Simulation summary

We ran DFT-HSE06 on C on O's site with added H near the interface of amorphous Al2O3 on β-Ga2O3(-201) (3.4 Å into the β-Ga2O3 from interface 1) (remark: one site in one model; the passivant doesn't stay bonded at the defect; includes a wider rearrangement of the stack; an unsure charge correction; this method missed its lab check) and found that its (+5/+3) defect level above E_V of β-Ga2O3 is 2.36 eV.
When an O vacancy with added H near the interface of amorphous SiO2 on β-Ga2O3(-201) (1.0 Å into the β-Ga2O3 from interface 1) is calculated with DFT-r2SCAN (remark: one site in one model; one charge is only metastable; the same calculation in HSE06 missed its lab check), the (0/-1) defect level above E_V of β-Ga2O3 is 3.47 eV.